Compound  Symmetry  Case  Theory  Remark  Result
clean Si(001)-(2×1) surface, ε<sub>xx</sub> = ε<sub>yy</sub> = +1.5%  -  reaction AsH3(g) → AsH2* + H* (dissociative adsorption) at the two atoms of one dimer (bare Si and bare Si), 2.44 nm² surface cell  RPBE//r2SCAN+rVV10  not checked against measurements  energy of adsorption before reaction, with negative values for bound states -0.45 eV; E<sub>rxn</sub> (product vs. separated reactants) -1.93 eV
ZnO  -  N substituting for O, charge +2, spin 1/2, about Cs symmetry, nucleus: Zn with 4 O at 1.92 to 2.00 Å, 2.68 Å from the atom with the most spin  DD-PBE0 on HSE06 geometries  this charge is never the stable one; the isotropic part lacks core polarization  isotropic hyperfine coupling constant of ⁶⁷Zn -5.31 MHz; axial component (A∥ − A<sub>iso</sub>)/2 of the ⁶⁷Zn hyperfine tensor -0.45 MHz
decomposition of adsorbed CHNH<sub>2</sub> to adsorbed NH<sub>2</sub> and adsorbed CH on the Mo(111) surface  -  -  optB88-vdW//rev-vdW-DF2  not checked against measurements  ΔE of reaction with adsorbates at infinite separation -1.24 eV
anatase TiO2 with 2 Y for Ti and 2 F for O in 8 formula units  -  lowest arrangement found, stress-free, space group P-1  r2SCAN+rVV10  not checked against measurements; the anatase cell is partly reconstructed  avg. bond distance for Ti 1.903 Å; shortest Ti–X bond (X = any bonded atom) 1.838 Å; effective number of neighbours coordinating titanium 5.3; maximum deviation of titanium from its ideal crystallographic position 0.63 Å; avg. bond distance for Y 2.313 Å; shortest Y–X bond (X = any bonded atom) 2.205 Å
first transition state in the aqueous cleavage of the Ga-O bond of Ga(OH)2(H2O)-OSi(OH)3 (a cluster model of a silicate of Ga) by HF2⁻  -  3 further explicit waters, etchant at 1 mol/L, a path on which the metal first binds the new group; at this point: Ga-F forms and H transfer  ωB97M-V/SMD//B3LYP-D4  -  bond order (Wiberg) of the Ga–O linkage to the departing fragment 0.64; intrinsic atomic orbital (IAO) charge on the Ga center 1.37 e; leaving O atom charge (IAO) -1.02 e; Ga-F WBO (bond being formed) 0.13
CH<sub>2</sub>CH_ads → C<sub>2</sub>H<sub>2</sub>_ads + H_ads on silicon-terminated tetragonal WSi<sub>2</sub>(112)  -  -  harmonic transition-state theory on optB88-vdW//rev-vdW-DF2  the same calculation in rev-vdW-DF2 missed its lab check on barriers  log10 k<sub>fwd</sub> (s⁻¹) at 200 °C -1.4; log10 k<sub>fwd</sub> (s⁻¹) at 300 °C 1.1; log10 k<sub>fwd</sub> (s⁻¹) at 400 °C 2.8; 300 °C reverse rate constant per site at unit coverages, log10(k/s⁻¹) 0.6
single V atom on freestanding pristine monolayer GaS  -  -  RPBE on r2SCAN+rVV10 geometries  the same calculation in r2SCAN+rVV10 missed its lab check  adsorption energy at the most stable site, relative to the isolated atom (positive = bound) 1.87 eV; ΔE<sub>TS</sub> for atom permeation, referenced to the gas-phase atom -0.40 eV
[Zn(H<sub>2</sub>O)<sub>6</sub>]²⁺ + C<sub>5</sub>H<sub>7</sub>O<sub>2</sub>⁻ = [Zn(C<sub>5</sub>H<sub>7</sub>O<sub>2</sub>)(H<sub>2</sub>O)<sub>4</sub>]⁺ + 2 H<sub>2</sub>O (aqueous)  -  ligand, in any protonation state: acetylacetonate  ωB97M-V/SMD//B3LYP-D4 with no outer waters  this method missed its lab check; the method's mean absolute error on like measurements is 8.1 log units  log stability constant (log₁₀ K) at 25 °C 14.0; standard free energy of reaction (ΔG°_r, 25 °C) -80.0 kJ mol⁻¹
a-InGaO (In:Ga = 1:2)  -  O atom (bonded to 1 In and 2 Ga at 1.89 to 2.07 Å), defect-free quenched configuration #2  LAK on r2SCAN geometries  such values missed their lab check; a learned potential made the glass  ¹⁷O NMR quadrupolar coupling parameter C_Q 5.27 MHz
bare RuAl(110)  -  F atom (bonded to C; one of 6 alike) of intact adsorbed hexafluoroacetylacetone (enol), coverage 1.00 per nm²  r2SCAN+rVV10  -  F-C bond distance 1.34 Å; height relative to the topmost heavy atom of the surface before adsorption 3.0 Å
gaseous ethylene glycol  -  C atom (bonded to 2 H, O and C; one of 2 alike), one molecule in free space  r2SCAN+rVV10  -  minimum C–H bond length 1.09 Å; longest C-H bond distance 1.10 Å; C-O bond distance 1.42 Å; length of the C–C bond 1.51 Å
wurtzite-type ZnO with beryllium substituted on 25% of the cation sites  -  (0001) epitaxial film, -1% biaxial strain, alloy modeled by one Zn<sub>36</sub>Be<sub>12</sub>O<sub>48</sub> SQS  DFT (r2SCAN)  not checked against measurements  cell parameter a 3.067 Å; c-axis length 5.034 Å
reaction SiO* → O* + Si* on Ru/Si-terminated CsCl-type RuSi(110)  -  -  harmonic transition-state theory on RPBE//rev-vdW-DF2  a pose that displaces a surface atom is lower  log10 k<sub>fwd</sub> (s⁻¹) at 200 °C -0.6; log10 k<sub>fwd</sub> (s⁻¹) at 300 °C 1.6; log10 k<sub>fwd</sub> (s⁻¹) at 400 °C 3.2
reaction Mo((CH3)3CN)2(N(CH3)2)2(g) + 4 SiH3Cl(g) → MoSi2(s) + 2 CH3C(CH2)CH3(g) + 2 CH3NCH2(g) + 2 SiCl2(g) + 8 H2(g) + N2(g)  -  -  r2SCAN+rVV10//rev-vdW-DF2  this method missed its lab check, putting depositions too far uphill  reaction energy from total electronic energies 5.86 eV; Gibbs free energy of reaction at 200 °C and 1 bar partial pressure of each gas -1.53 eV; Gibbs free energy of reaction at 300 °C and 1 bar partial pressure of each gas -2.85 eV; Gibbs free energy of reaction at 400 °C and 1 bar partial pressure of each gas -4.18 eV
RuO<sub>3</sub>* on CO-precovered Ru(0001), 7.9 CO nm⁻²  -  surface cell area 1.02 nm²  RPBE//rev-vdW-DF2  the same calculation in rev-vdW-DF2 missed its lab check on clean surfaces  chemisorption or physisorption energy (negative if bound) -1.42 eV; adsorption energy relative to that on the clean surface (positive = destabilized) 2.14 eV
product-side complex in the gas-phase protolytic ligand exchange Hf(CH<sub>3</sub>O)<sub>4</sub> + HCl → Hf(CH<sub>3</sub>O)<sub>3</sub>Cl + CH<sub>3</sub>OH  -  in the singlet electronic state  ωB97X-D3(BJ)  -  H–O distance (bond formed in the reaction) 0.97 Å; H-O Mayer bond order (bond formed by the reaction) 0.94
the reaction CH2NH2* → CH2* + NH2* on Si-terminated CoSi2(111)  -  -  r2SCAN+rVV10//rev-vdW-DF2  not checked against measurements  ΔE of reaction with adsorbates at infinite separation -0.97 eV
H loss from adsorbed Mo(NH<sub>3</sub>)F to give Mo(NH<sub>2</sub>)F* and H* on β-Mo<sub>2</sub>N(001) with Mo/N termination  -  -  harmonic transition-state theory on RPBE//rev-vdW-DF2  -  log10 k<sub>fwd</sub> (s⁻¹) at 200 °C 4.6; log10 k<sub>fwd</sub> (s⁻¹) at 300 °C 5.8; log10 k<sub>fwd</sub> (s⁻¹) at 400 °C 6.7; 300 °C reverse rate constant per site at unit coverages, log10(k/s⁻¹) -1.9
LaZnSn  P63/mmc  r2SCAN structure  DFT (PBEsol)  -  mean Fermi velocity v<sub>F</sub> 4.04 ×10⁵ m/s
O diffusion into the Al-terminated θ-CuAl<sub>2</sub>(001) surface  -  5.5 O/nm² (4/cell), weakest-bound adatom, surface → subsurface (≤ 2.15 Å deep), most stable site of each, rest on the surface  r2SCAN+rVV10 on rescaled rev-vdW-DF2 geometries  not checked against measurements  energy barrier for the entire pathway, neglecting zero-point vibrational energy 2.05 eV
freestanding Hf<sub>0.5</sub>Zr<sub>0.5</sub>O<sub>2</sub> membrane with (111) faces and 4 cation layers, derived from the polar oIII polymorph (Pca2_1)  -  P ∥ c, alt. Hf/Zr planes, 1×2 cell, 1 O²⁻ per 91 Å² relocated from (−) face to (+) face  r2SCAN+rVV10  not checked against measurements  interplanar spacing of cation planes 1 and 2, indexed from the surface the polarization points toward 2.992 Å; interplanar spacing of cation planes 2 and 3, indexed from the surface the polarization points toward 2.944 Å; interplanar spacing of cation planes 3 and 4, indexed from the surface the polarization points toward 2.945 Å
t-phase ZrO<sub>2</sub> (space group P42/nmc) with 3.12 cation% Y and 3.12 cation% Ta  -  cell and ions relaxed to zero stress, single Zr<sub>30</sub>YTaO<sub>64</sub> SQS cell  r2SCAN+rVV10  -  mean Z* of Y 4.01 e; mean Z* of Zr 5.45 e; mean Z* of Ta 6.14 e; mean Z* of O -2.71 e
gaseous BeF  -  name: beryllium monofluoride  ωB97M-V//ωB97X-D3(BJ)  -  E(cation//cation) − E(cation//neutral) -0.06 eV; energy of the relaxed anion relative to the anion at the neutral geometry -0.02 eV
NiSi<sub>2</sub>(221) slab  -  fluorite structure, unreconstructed, terrace ending in a whole Si-Ni-Si layer, vicinal to (111), third lowest-energy edge termination in PBEsol at midway chemical potentials, whose least coordinated atom is Si with 4 neighbours, with 1 more Si atom per period than the crystal and its terraces would have  DFT (PBEsol)  not checked against measurements  surface energy per unit area (chemical potentials midway between the pure elements' limits) 1.5 J m-2